Simulation summary

Formula; Space group; Case; Theory; Remark; ⁷³Ge quadrupolar coupling constant [MHz]; Voronoi atomic spin population ρ [electrons]
rutile germanium oxide; No. 136; Ge-site Al next to a vacant O site, charge 0, spin 1/2, about C2v symmetry, nucleus: Ge with 6 O at 1.87 to 1.91 Å, 3.42 Å from the atom with the most spin, mean of 4 alike; r2SCAN on HSE06 geometries; this charge is never the stable one; 14.9; 0.005